In2CS in P3m1 (+2% biaxial strain in the (0001) plane, other dimensions held) was studied in DFT-PBEsol, where its E(ε) − E(0) equals 9.217 meV/atom and its average in-plane stress (tensile positive) equals 3.554 GPa.